With HSE06 hybrid DFT, we obtain for AsCu3 in Pm-3m (at 3 GPa) a density of electronic states g(E) within roughly 0.2 eV on either side of the Fermi level of 0.238 states/eV per atom.
With optB86b-vdW, we obtain for Cu2AgPt in Cmmm a density of electronic states g(E) within roughly 0.2 eV on either side of the Fermi level of 0.301 states/eV per atom and a ⟨v_F⟩ of 7.490 10⁵ m/s.
With HSE06 hybrid DFT, we obtain for Ti3ScN4 in Cmmm a density of electronic states g(E) within roughly 0.2 eV on either side of the Fermi level of 0.280 states/eV per atom.
Calculations on PdMg2H4 in I4/mmm with DFT (PBEsol) yield a density of electronic states g(E) within roughly 0.2 eV on either side of the Fermi level of 0.123 states/eV per atom, a polycrystalline shear modulus in the Voigt-Reuss-Hill approximation of 42.27 GPa, a VRH-averaged elastic modulus E of 107.4 GPa, a stiffness matrix element C11 of 123.8 GPa, a stiffness matrix element C12 of 75.40 GPa and a stiffness matrix element C13 of 28.74 GPa.